DFT results

r2SCAN0 predicts that K3YF6 (P21/c) has a formation energy of -3.65 eV per atom.

HSE predicts that Ca1 Pb3 Te4 (#65) has a calculated band gap of 1.32 eV.

r2SCAN+U gives AgCu6VMo5O24 (P1) a volume of 13.9 Å³ per atom.

r2SCAN+U, with HSE06's ε∞ predicts that Co1 Mg2 Nb2 O8 (#15) has a highest vibration at Γ, with the longitudinal shift of 865 cm⁻¹.

Meep, on r2SCAN predicts that CuNi3O6 (P-1) (gap: HSE06, wavelength: 248, period: 100, width: 30, height: 150) has a wire-grid extinction ratio at 248 nm of 17.6 dB and a wire-grid transmittance at 248 nm of 42 %.

r²SCAN predicts that Cu1 Hg1 S2 (#122) has a bulk modulus of 73 GPa.

HSE predicts that Lu6WO12 (R-3) has a calculated band gap of 4.50 eV.

r²SCAN predicts that the (013) surface of Co2CuGe2 (Pmma) has a work function of 4.70 eV.

MPB, on r2SCAN with the gap of HSE06 predicts that ordered ZnTe₀.₁₂₅Se₀.₈₇₅ (#216) has a least pitch of two waveguides at 1550 nm of 1600 nm.

r2SCAN+rVV10 predicts that TiTaMo (C2/m) has a formation energy of -0.12 eV per atom.

HSE predicts that Rb2 Te3 (#62) has a calculated band gap of 1.39 eV.

Boltzmann equation in r2SCAN+rVV10 predicts that Be4 Cd1 Te5 (#119) has a share of the lattice thermal conductivity that is tunnelling between modes at 300 K by the Boltzmann equation in r2SCAN of 0.76 %, a ratio of the best direction's lattice thermal conductivity to the worst's at 300 K by the Boltzmann equation in r2SCAN of 2.66, a lattice thermal conductivity in its worst direction at 300 K by the Boltzmann equation in r2SCAN of 5.11 W/(m K), a mean width of the phonons, as a share of their frequency, at 300 K by the Boltzmann equation in r2SCAN of 0.65 % and a mean lattice thermal conductivity at 300 K by the Boltzmann equation in r2SCAN of 10.78 W/(m K).